| compound | case | method | ΔE_mix vs. isostructural 2D In5GaTe3Se3 and 2D Al5GaTe3Se3 [meV/atom] |
|---|---|---|---|
| AlIn4GaTe3Se3 | 2D form | PET-OMat-S (machine-learned potential) | -2.509 |
| Al4InGaTe3Se3 | 2D form | PET-OMat-S (machine-learned potential) | -5.559 |